Calculated properties

| Formula | Symmetry | Theory | Remark | Result |
|---|---|---|---|---|
| Hf2Rh2Zn | P4/mbm | PET-OMat-S (machine-learned potential) | without LO-TO splitting | highest Γ-point phonon frequency 199 cm⁻¹ |
| Al5Ga3Sb4As4 | Cm | DFT-HSE06 | - | formation energy from the elements -0.2 eV per atom |